Calculated properties

Compound, Symmetry, Case, Theory, Result
Co₂NbIn, Fm3̄m, -, r2SCAN, volume 14.5 Å³/atom
Co₃In₃P₄, Pm, -, r2SCAN+rVV10, formation energy -0.33 eV/atom
TiRu₂P₃, P2₁/c, nonmagnetic calculation, r2SCAN+rVV10, density 6.74 g/cm³; cohesive energy 5.58 eV/atom
MgCd₂IrO₆, P2₁/c, -, HSE06, theoretical least direct gap 1.25 eV; density 7.89 g/cm³; energy above competing phases 32 meV/atom
InZr₂TiN₅, Cm, -, r2SCAN, formation energy -1.32 eV/atom
Sc₂ZrFe₃Ge₃, Pnma, -, r2SCAN, density 6.41 g/cm³; energy above competing phases 9 meV/atom; cohesive energy 4.97 eV/atom; states at Fermi level 0.49 per eV per atom
CaLa₃Mn₂TiNbO₁₂, P1, -, r2SCAN+U, density 5.81 g/cm³; energy above competing phases 8 meV/atom
GeV₃OS₄, P1̄, -, r2SCAN+rVV10, volume 16.5 Å³/atom
GdBrCl, P6₃mc, -, "r2SCAN+rVV10 fit to orders, Monte Carlo", ordering temperature by the fit to orders 327 K
Cu₂MgGeSe₄, Pc, "light: sun, lifetime: 1, gap: HSE06, bands: semilocal", AMSET (on r2SCAN's bands), mobility of electrons in the cell 1427.4 cm²/(V s); mobility of holes in the cell 51.4 cm²/(V s)
NbO(SeO₃)F, C2/c, -, r2SCAN+rVV10, volume 13.5 Å³/atom
LiNi2Ga3O7, C2/m, -, r2SCAN+U, volume 11.3 Å³/atom